Crystal & Case & Method & Remark & Result \\
\hline
Si(100)-(2×1):Cl with one Cl on each dimer atom & etch step (*Si)SiCl3 + *Si-Cl → *Si-*Si + SiCl4(g), where the two that stay were already bonded before the step (SiCl4 leaving, with a neighbour's Cl; once the site has reacted with 2 HCl), surface unit cell of 1.18 nm² & r²SCAN+rVV10 & includes the strain of a crowded layer & ZPE correction to the activation energy -0.03 eV; ΔZPE for the step to the separated products -0.04 eV \\
α-quartz SiO$_2$(0001) with a geminal silanol density of 9.7 nm⁻² & etch step (*O)2SiF(OH) + HF(g) + NH3(g) → (*O)2SiF2 + H2O(g) + NH3(g) (HF replacing OH, with NH3 as the proton's relay), 1.44 nm² supercell & r²SCAN+rVV10 & a lower adsorbed state, with the proton already passed, may exist; a proton is already shared or passed in the adsorbed state; the saddle covers only a later part of the step; the saddle may be that of another motion & ZPE correction to the activation energy from the adsorbed state -0.02 eV \\
beta-Si$_3$N$_4$ (0001) surface, 6.0 NH$_2$/nm² + 6.0 NH/nm² & reaction N-H* + SiI4 → N-SiI3* + HI (first ligand exchange), surface cell area 1.50 nm² & r²SCAN+rVV10 & - & zero-point energy correction to the activation energy from the adsorbed state 0.02 eV; ΔE$_{ZPE}$ of the TS with respect to the separated reactants 0.03 eV; ZPE contribution to the adsorption energy of the precursor state before reaction 0.01 eV; zero-point vibrational energy (ZPVE) correction to the reaction energy between separated reactants and separated products -0.16 eV \\
clean Ge(001) 2×1 & reaction AsH3(g) → AsH2* + H* (dissociative adsorption) at the two atoms of one dimer (bare Ge and bare Ge), surface cell area 2.56 nm² & r²SCAN+rVV10 & - & zero-point energy correction to the activation energy from the adsorbed state -0.09 eV; ΔE$_{ZPE}$ of the TS with respect to the separated reactants -0.03 eV; ZPE contribution to the adsorption energy of the precursor state before reaction 0.06 eV; zero-point correction to ΔE$_{rxn}$, from the separated reactants to the product 0.05 eV \\
Si$_{0.5}$Ge$_{0.5}$(100)(2×1)-H with all dimer atoms singly H-terminated & reaction Si-H* + ZnEt2 → Si-ZnEt* + C2H6 (ligand exchange on a hydrogen-ended surface), surface cell area 1.22 nm² & r²SCAN+rVV10 & one random arrangement of the alloy & zero-point energy correction to the activation energy from the adsorbed state -0.05 eV; ΔE$_{ZPE}$ of the TS with respect to the separated reactants -0.03 eV; ZPE contribution to the adsorption energy of the precursor state before reaction 0.01 eV; zero-point vibrational energy (ZPVE) correction to the reaction energy between separated reactants and separated products 0.08 eV \\